- Nb2CSSe, neutral Se vacancy in a sheet, 35-atom cell: PBEsol DOS within ~0.4 eV of E_F 0.302 states/eV per atom
- PdAuSb2 (P-3m1), (10-10) surface, 14.7 Å film: r²SCAN E_surf 0.56 J/m2